DFT results

compound	symmetry	case	method	remark	defect formation enthalpy ΔH_f [eV]
orthorhombic LaSeCl	Pnma, no. 62	neutral chlorine interstitial (Cl_{i}), 24-atom cell, from the pure elements	vdW-DF3-opt2	doubtful: it includes the strain energy of another functional's geometry	1.35
tetragonal Ba2CuN2	I4/mmm, no. 139	neutral copper-site vacancy (V_{Cu}), 25-atom cell, from the pure elements	LDA	doubtful: it includes the strain energy of another functional's geometry	2.74
tetragonal La2Ag4ZnGa3	P-4m2, no. 115	neutral gallium on the silver site (Ga_{Ag}) (site 1 of 3), 30-atom cell, from the pure elements	r²SCAN+SOC	doubtful: it includes the strain energy of another functional's geometry	-0.72
tetragonal SrRhSn	P4/nmm, no. 129	neutral tin-site vacancy (V_{Sn}), 24-atom cell, from the pure elements	r2SCAN	-	2.81
orthorhombic P (phosphorus)	Amm2, no. 38	neutral hydrogen interstitial defect (H_{i}), 24-atom cell, from the pure elements	LDA	doubtful: it includes the strain energy of another functional's geometry	0.16
monoclinic Fe4Pt3Ni5	Pm, no. 6	neutral iron-site vacancy (V_{Fe}) (next to 2 Fe, 6 Ni and 4 Pt), 24-atom cell, from the pure elements	HSE06	doubtful: it includes the strain energy of another functional's geometry	1.59
rhombohedral Mg2Cd4ZnSe7	R3m, no. 160	neutral cadmium-site vacancy (V_{Cd}) (site 3 of 4), 42-atom cell, from the pure elements	PBEsol	doubtful	3.31
monoclinic In6GaNAs6	Cm, no. 8	neutral indium-site vacancy (V_{In}) (site 5 of 6), 42-atom cell, from the pure elements	PBEsol	-	2.71